[rev-vdW-DF2] Ti(OiPr)4 adsorbed on bare C54-TiSi2(001), associative (non-dissociative) adsorption at 0.64 nm⁻² (remark: the thin slab distorts; the surface is metastable, as it has a lower form): min. d(O–Ti), adsorbate O to surface Ti = 1.96 Å
[r²SCAN+rVV10] SiMe3(OMe) adsorbed on TiN(111), with a full layer of O in the places of the next N, associative (non-dissociative) adsorption at 1.08 nm⁻² (remark: an idealized termination; a bond of the surface opens): min. d(O–Ti), adsorbate O to surface Ti = 2.01 Å, maximum change in Si–O bond length upon adsorption = 0.091 Å, maximum change in C–O bond length upon adsorption = 0.043 Å, maximum change in Si–C bond length upon adsorption = -0.021 Å
[r²SCAN+rVV10] dicobalt hexacarbonyl tert-butylacetylene adsorbed on bare anatase TiO2(101), coverage 0.52 per nm², intact: min. d(O–Ti), adsorbate O to surface Ti = 2.60 Å, maximum change in Co–C bond length upon adsorption = -0.047 Å, largest Co-Co bond length change upon adsorption = 0.022 Å, maximum change in C–O bond length upon adsorption = 0.010 Å
[RPBE] MeOH adsorbed on bare Ti(0001), coverage 0.84 per nm², intact (remark: the slab's magnetism is unchecked; at best metastable, as a reacted form is lower in r2SCAN+rVV10): min. d(O–Ti), adsorbate O to surface Ti = 2.42 Å